Within r²SCAN+rVV10, aniline adsorbed on Pt(111), with a quarter layer of O in fcc hollows (2×2) (coverage 0.94 per nm², intact) (remark: a bond of the surface opens) is found to have a shortest bond from adsorbate C to surface Pt of 2.05 Å, a shortest bond from adsorbate N to surface Pt of 2.24 Å, a shortest bond from adsorbate C to surface O of 1.39 Å, a largest change in C-C bond length on adsorption of 0.151 Å, a largest change in C-N bond length on adsorption of 0.082 Å and a largest change in C-H bond length on adsorption of 0.027 Å.